{"formula": "Co5PdFe2 intermetallic", "sg": "R3m, #160", "xc": "SevenNet-l3i5 (machine-learned potential)", "remark": "without LO-TO splitting", "highest optical phonon frequency at Γ [cm⁻¹]": 375}
{"formula": "beta-SrGeP2O8", "xc": "MACE-MPA-0 (machine-learned potential)", "formation enthalpy [eV atom⁻¹]": -2.51}
{"formula": "barium zirconium oxide (Ba4Zr3O10)", "sg": "I4/mmm, #139", "xc": "MACE-MPA-0 (machine-learned potential)", "formation enthalpy [eV atom⁻¹]": -3.31}
{"formula": "La6As2P3Te", "sg": "C2/m, #12", "xc": "r2SCAN", "remark": "without LO-TO splitting", "highest optical phonon frequency at Γ [cm⁻¹]": 259}
{"formula": "Pd6PTe2", "sg": "I4mm", "xc": "HSE06", "formation enthalpy [eV atom⁻¹]": -0.38}
{"formula": "C6H8F4Hg2N2", "sg": "P-1, #2", "xc": "HSE06+D3(BJ)", "effective mass of electrons [m0]": 1.15}
{"formula": "Zr3Ir2RhAl3 intermetallic", "sg": "P-62m, #189", "xc": "OFR2", "computed E_g [eV]": 0.00}
{"formula": "Mn7Al2 intermetallic", "sg": "P-3m1, #164", "xc": "PET-OMat-S (machine-learned potential)", "formation enthalpy [eV atom⁻¹]": -0.16}
{"formula": "La2Te2S", "sg": "R-3m, #166", "xc": "optB88-vdW", "remark": "doubtful: it includes the strain energy of another functional's geometry", "formation enthalpy [eV atom⁻¹]": -1.73}
{"formula": "Hf3RuC2N2", "sg": "R-3m, #166", "xc": "WC", "remark": "doubtful: the k-mesh, or the interpolation on it, may be too coarse", "DOS near E_F (about ±0.2 eV) [states/eV per atom]": 0.321}
{"formula": "Mo4Cr", "sg": "I4/m", "xc": "PBEsol", "mean atomic volume [Å³/atom]": 14.6}
{"formula": "HfZrTaSe6", "sg": "P3m1", "xc": "LDA", "remark": "doubtful: it includes the strain energy of another functional's geometry", "formation enthalpy [eV atom⁻¹]": -1.13}
{"formula": "GaAlPAs", "sg": "Pmm2, #25", "case": "at 3 GPa", "xc": "M08-SO", "computed lowest direct band-gap energy E_dir [eV]": 3.892}
{"formula": "copper zinc hafnium sulfide (Cu2ZnHfS4)", "sg": "Pmn21, #31", "xc": "CAM-B3LYP", "computed E_g [eV]": 5.46}
{"formula": "C10H4Br2N4S4", "sg": "P21/c, #14", "case": "at 4 GPa", "xc": "rVV10", "frequency of the lowest Γ-point optical mode (negative values denote imaginary frequencies) [cm⁻¹]": 37.82}
{"formula": "Hf3GeO", "sg": "Cmcm, #63", "case": "under uniaxial strain of +1.2% in the [100] direction", "xc": "r2SCAN", "longest Ge bond length in the first coordination shell [Å]": 2.806, "⟨ε_⊥⟩ [%]": -0.396}
{"formula": "Ge2Ga2Se5", "sg": "P-3m1", "xc": "rev-vdW-DF2", "mean atomic volume [Å³/atom]": 22.2}
{"formula": "Co5Al intermetallic", "sg": "P-62m, #189", "xc": "PBEsol", "formation enthalpy [eV atom⁻¹]": -0.13}
{"formula": "C8H2I4O4", "sg": "C2/m, #12", "case": "at 4.5 GPa", "xc": "HSE06+D3", "computed lowest direct band-gap energy E_dir [eV]": 2.656, "directional harmonic mean hole mass ⟨1/m_h*⟩⁻¹ [m0]": 0.653}
{"formula": "Ba2PtFeZn6 intermetallic", "sg": "Fm-3m, #225", "xc": "r2SCAN", "mean atomic volume [Å³/atom]": 22.3}
{"formula": "cesium barium phosphide (CsBaP)", "sg": "P4/nmm, #129", "xc": "PBEsol", "mean atomic volume [Å³/atom]": 41.1}
{"formula": "octafluoronaphthalene (C10F8)", "case": "under uniaxial strain of +0.8% in the [010] direction", "xc": "HSE06+D3(BJ)", "computed lowest direct band-gap energy E_dir [eV]": 4.071, "E_strained − E_unstrained [meV/atom]": 0.027, "uniaxial stress (tension positive) [GPa]": 0.021}
{"formula": "chromium gallium carbide MAX phase", "sg": "P63/mmc, #194", "case": "-3% (0001) biaxial strain, out-of-plane dimension fixed", "xc": "PBEsol", "DOS near E_F (about ±0.2 eV) [states/eV per atom]": 0.676, "E_strained − E_unstrained [meV/atom]": 29.55, "avg. in-plane stress (+ = tension) [GPa]": -15.97}
{"formula": "C5N4", "sg": "R3c, #161", "case": "strained +4.5% in shear between [1-100] and [11-20]", "xc": "HSE06+BSE", "binding energy of the lowest Q = 0 exciton [eV]": 3.265, "first bright exciton energy E_X [eV]": 5.477, "n_BSE(589 nm)": 1.666}